Simulation summary

KMg₂NaP₂ (P4mm) | DFT (PBEsol) | cell volume per atom: 23.0 Å3/atom